According to DD-r²SCAN, Mg on Ti's site in rutile TiO2 (space group P42/mnm) (net spin 0 μB at charge 0 and 1 μB at charge -1, in a metastable form at charge -1) (remark: the same atoms are lower as another defect; one charge is never the lowest (negative U); depends on the cell's size; the host also self-traps holes; such values missed their lab check) has a spectral width of the emission at T = 0 K (h⁺ capture, initial q = -1) of 0.54 eV.